Calculated properties

* a-InGaZnO$_{4}$, Ga atom (with a share of the trapped electrons; neighbours O at 1.83, 1.86 and 1.87 Å; nearest metal In at 2.75 Å; 1.43 Å from the defect) at an O vacancy holding one H (charge -1; as H on metal; the missing O was bonded to 1 In, 1 Ga and 1 Zn; nearest metals Ga at 1.4 Å, In at 1.7 Å, Zn at 2.2 Å, Zn at 3.3 Å and In at 3.5 Å): LAK ΔSCF on r²SCAN geometries (remark: not checked against measurements; a learned potential made the glass; metals trap two of the electrons, and in HSE06 such forms are almost never as stable as charge +1; without the cell's charged background, about 0.2 eV higher per unit of positive charge) Ga 2p core-level shift (CLS) from the mean Ga binding energy in the pristine film -0.55 eV